Calculated properties

SevenNet-l3i5+D3(BJ) (machine-learned potential) predicts that ordered MoS0.25Se1.75 (space group P3m1) ((0001) biaxial strain, ε = +0.8%) has an energy relative to the unstrained cell of 1.595 meV/atom and a mean in-plane stress, positive in tension of 1.603 GPa. PET-MAD-S 1.6 (machine-learned potential) predicts that HfSiO4 (space group I41/amd) (+1.2% uniaxial strain along [100]) has an energy relative to the unstrained cell of 1.850 meV/atom and a uniaxial stress, positive in tension of 4.493 GPa. GFN1-xTB (tight binding) gives Si5Ge3Sn2 (space group R3m) (+0.75% biaxial strain in the (0001) plane) an energy relative to the unstrained cell of 1.032 meV/atom and a mean in-plane stress, positive in tension of 1.008 GPa. PET-OMat-S (machine-learned potential) predicts that Cr1 Hf2 N5 Nb2 (space group I4/mmm) ((001) biaxial strain, ε = -1.2%) has an energy relative to the unstrained cell of 5.205 meV/atom and a mean in-plane stress, positive in tension of -6.458 GPa. Tersoff (force field) predicts that ordered Si0.5Ge0.5 (space group Pm) (under biaxial strain of +2% in the (001) plane, other dimensions fixed) has an energy relative to the unstrained cell of 11.01 meV/atom and a mean in-plane stress, positive in tension of 3.984 GPa. SevenNet-0 (machine-learned potential) gives Co1 Mo1 W2 (space group Fm-3m) (+1.6% strain along [111], no Poisson relaxation) an energy relative to the unstrained cell of 3.831 meV/atom and a uniaxial stress, positive in tension of 5.079 GPa. SevenNet-0+D3(BJ) (machine-learned potential) predicts that ordered Ga0.5Al0.5As (space group P3m1) ((0001) biaxial strain, ε = +2%) has an energy relative to the unstrained cell of 7.388 meV/atom and a mean in-plane stress, positive in tension of 2.521 GPa. DFT (LDA) predicts that Ca1 Mg2 Sb2 (space group P-3m1) (under biaxial strain of +2.4% in the (10-10) plane, other dimensions fixed) has an energy relative to the unstrained cell of 10.19 meV/atom and a mean in-plane stress, positive in tension of 2.390 GPa. MACE-MPA-0 (machine-learned potential) predicts that VPtNi (space group Pmmm) (+3% biaxial strain in the (001) plane) has an energy relative to the unstrained cell of 31.22 meV/atom and a mean in-plane stress, positive in tension of 11.86 GPa. DFT (LDA) gives Pd1 Rb2 Te2 (space group Immm) ((001) biaxial strain, ε = +3%) an energy relative to the unstrained cell of 11.57 meV/atom and a mean in-plane stress, positive in tension of 1.936 GPa. SevenNet-l3i5 (machine-learned potential) predicts that Mg3CTe (space group Pm-3m) (+2.4% biaxial strain in the (001) plane) has an energy relative to the unstrained cell of 10.02 meV/atom and a mean in-plane stress, positive in tension of 3.558 GPa. MACE-MPA-0 (machine-learned potential) gives barium zinc oxysulfide (space group Cmcm) (-2% uniaxial strain parallel to [100]) an energy relative to the unstrained cell of 2.283 meV/atom and a uniaxial stress, positive in tension of -1.789 GPa. Tersoff (force field) gives ordered Ge0.1875Si0.8125 (space group Cm) ((001) biaxial strain, ε = -1.6%) an energy relative to the unstrained cell of 5.635 meV/atom and a mean in-plane stress, positive in tension of -2.799 GPa. PBE+D4 gives wurtzite aluminium nitride (space group P63mc) ((0001) biaxial strain, ε = +1.5%) an energy relative to the unstrained cell of 6.420 meV/atom and a mean in-plane stress, positive in tension of 6.437 GPa. DFT (r2SCAN) predicts that C1 Ge1 Sn2 (space group P-4m2) ((001) biaxial strain, ε = -1%) has an energy relative to the unstrained cell of 2.112 meV/atom and a mean in-plane stress, positive in tension of -1.389 GPa. CHGNet 0.3.0 (machine-learned potential) gives metallic silver (space group C2/m) ((001) biaxial strain, ε = -2.4%) an energy relative to the unstrained cell of 3.418 meV/atom and a mean in-plane stress, positive in tension of -1.466 GPa. PBE+D3(BJ) gives zinc-blende indium monoarsenide (space group F-43m) ((001) biaxial strain, ε = -3%) an energy relative to the unstrained cell of 11.86 meV/atom and a mean in-plane stress, positive in tension of -2.303 GPa. DFT (PBE) gives Al3 As2 O12 P1 (space group C2) (-1.6% uniaxial strain parallel to [001]) an energy relative to the unstrained cell of 0.997 meV/atom and a uniaxial stress, positive in tension of -1.130 GPa. PBE+D3(BJ) predicts that diindium trisulfide (space group R-3m) ((0001) biaxial strain, ε = +0.75%) has an energy relative to the unstrained cell of 1.040 meV/atom and a mean in-plane stress, positive in tension of 1.034 GPa. r²SCAN+rVV10 gives In1 O4 Sc1 Zn1 (space group R3m) (-2.4% strain along [11-20], no Poisson relaxation) an energy relative to the unstrained cell of 6.117 meV/atom and a uniaxial stress, positive in tension of -6.654 GPa. PET-MAD-S 1.6 (machine-learned potential) gives V6GaSi (space group Pm-3) (-4.5% biaxial strain in the (001) plane) an energy relative to the unstrained cell of 46.15 meV/atom and a mean in-plane stress, positive in tension of -15.50 GPa. SevenNet-0 (machine-learned potential) gives Cd4 S2 Se1 Te1 (space group Cm) (+1.5% uniaxial strain parallel to [010]) an energy relative to the unstrained cell of 0.670 meV/atom and a uniaxial stress, positive in tension of 0.483 GPa. DFT (PBE) predicts that magnesium tin nitride (space group P3m1) ((11-20) biaxial strain, ε = +0.8%) has an energy relative to the unstrained cell of 1.110 meV/atom and a mean in-plane stress, positive in tension of 1.675 GPa. DFT (PBEsol) gives HfZr3O8 (space group Amm2) (+3% biaxial strain in the (001) plane, other dimensions held) an energy relative to the unstrained cell of 34.14 meV/atom and a mean in-plane stress, positive in tension of 16.02 GPa.